DFT-r2SCAN gives a ZrV5C6(131) slab [C2/m] a surface energy σ of 1.27 J/m^2.
DFT-PBEsol predicts that the (103) surface of ScZr2N3 [Immm] has a surface energy σ of 1.59 J/m^2.
DFT-PBEsol predicts that the (111) facet of scandium monocarbide (ScC) [Pnma] has a surface energy σ of 1.84 J/m^2.
r2SCAN+rVV10 predicts that a SrNi2Sb2(105) slab [I4/mmm] (spin polarization neglected) has a surface energy σ of 0.80 J/m^2.
DFT-r2SCAN predicts that a Mo2Ni6P3(021) slab [Pmmn] (spin polarization neglected) has a surface energy σ of 2.00 J/m^2.
r2SCAN+rVV10 predicts that the (311) surface of Zr5N2 [C2/c] has a surface energy σ of 2.34 J/m^2.
r2SCAN+rVV10 predicts that a Sc2OsZn(110) slab [Fm-3m] has a surface energy σ of 1.92 J/m^2.
DFT-r2SCAN predicts that a ScAsTe(102) slab [Pnma] (remark: may be polar) has a surface energy σ of 0.59 J/m^2.
DFT-r2SCAN predicts that an Y2Mn5Co12(21-31) slab [R-3m] has a surface energy σ of 1.87 J/m^2.
DFT-r2SCAN predicts that the (10-12) surface of Ti2SnC MAX phase [P63/mmc] has a surface energy σ of 1.83 J/m^2.
DFT-r2SCAN gives a Ba2Pd7ZnP3(001) slab [I-4m2] a surface energy σ of 0.65 J/m^2.
DFT-r2SCAN predicts that a Ta2NbPt3(111) slab [Pmma] has a surface energy σ of 2.52 J/m^2.